First-principles data

Compound; Space group; Case; Functional; Work function [eV]
MnRh3; Pm-3m; (221) surface; DFT-r2SCAN; 4.56
NaPb4S5 (sodium lead sulfide); I4/m; (001) surface; r2SCAN+rVV10; 4.85
(021)-oriented ZrSi2-type LuGe2 surface; -; -; DFT-r2SCAN; 4.51
Cu-Au-Al compound Cu4Au3Al2; P-1; (122) surface; DFT-r2SCAN; 4.89
Ta-Al compound Ta3Al; Cmcm; (221) surface; DFT-r2SCAN; 4.64
Pr2Pd3Ge5 (praseodymium palladium germanide); Ibam; (010) surface; DFT-r2SCAN; 4.17
Hf2CuGe4 (hafnium copper germanide); Cmcm; (170) surface; DFT-r2SCAN; 4.39
Y3N2 (yttrium nitride); R-3m; (01-15) surface; DFT-r2SCAN; 2.56